DFT (r2SCAN) gives the SrRu₂SiP(001) surface in I4mm (terminated by a half-occupied layer of Sr over P) a work function of 1.2 eV. hybrid DFT (HSE06) predicts that a pair made of B incorporated on the Ga sublattice and Cu incorporated on the Ga sublattice (BGa–CuGa) in zinc-blende GaAs in F4̄3m has a binding energy (positive if they attract) (Fermi level at the valence band's top) of 0.08 eV, a binding energy (positive if they attract) (Fermi level at mid-gap) of 0.04 eV, a binding energy (positive if they attract) (Fermi level at the conduction band's bottom) of 0.04 eV and a binding energy (positive if they attract) (between neutral defects) of 0.08 eV. DFT (r2SCAN) gives the MgNbF₆(021) surface in C2/m (terminated by a half-occupied layer of F over a half-occupied layer of Mg, F, a half-occupied layer of F and Nb) a surface energy of 0.5 J/m2. r²SCAN with HSE06 band edges predicts that Te incorporated on the Bi sublattice (TeBi) in antiperovskite Mg₃BiN (optimal growth conditions for forming the defect) has a formation energy with Fermi level in mid gap of 0.06 eV. r²SCAN+rVV10 with HSE06 band edges gives interstitial H in SnO in Pmn21 (in the growth that favours it most) a formation energy with Fermi level at valence band top (charge +1) of 0.13 eV, a formation energy with Fermi level at valence band top (charge 0) of 2.17 eV and a formation energy with Fermi level at valence band top (charge -1) of 3.24 eV. r²SCAN with HSE06 band edges predicts that N incorporated on the O sublattice (NO) in tetragonal perovskite BaTiO₃ (2c site (0.5, 0, 0.52)) (remark: By its imaginary polar vibration the perfect crystal would distort at 0 K, and these numbers are for the undistorted form) has an emission width at 300 K (electron capture at charge 0) of 0.64 eV. r²SCAN with HSE06 band edges gives an O vacancy (VO) in RbZn₂(BO₃)Cl₂ in R32 (remark: further charges may be stable) a zero phonon line (electron capture at charge +2) of 3.02 eV, a relaxation energy (electron capture at charge +2) of 1.78 eV, a mean phonon energy (electron capture at charge +2) of 27 meV, a lower bound on the Huang Rhys factor (electron capture at charge +2) of 67.3, a classical barrier to nonradiative capture (electron capture at charge +2) of 0.22 eV and an emission peak if radiative (electron capture at charge +2) of 1.24 eV. DFT (r2SCAN) gives the double perovskite La₂MgIrO₆(113̄) surface (terminated by O over 3 O) a surface energy of 1.4 J/m2. hybrid DFT (HSE06) gives the (100) surface of NiSiO3 in C2/c (ending in half a plane of Ni over 2 O, from the bulk band edges) an electron affinity of 1.5 eV. r²SCAN with HSE06 band edges predicts that an O antisite on the F site (OF) in Ba₂WO₃F₄ in Cc (4a position (0.19, 0.08, 0.89), optimal growth conditions for forming this defect) has a formation energy with Fermi level in mid gap of 1.42 eV. DFT (r2SCAN) predicts that Na interstitial migration in tetragonal ZrO₂ (q = +1) (remark: With this defect the whole of the smaller supercell can distort from the tetragonal structure, and fall in r2SCAN by 0.2 eV; The lowest form's or the saddle's largest moves, in the smaller cell and then in HSE06, add up to over 0.8 Å, so HSE06's value is less sure) has a migration barrier (in all three dimensions) of 2.81 eV. DFT (r2SCAN) gives the (110) surface of Y3Ni6Ga2 in Im-3m (ending in Y2Ni2Ga2 over 2 Y) a work function of 3.6 eV.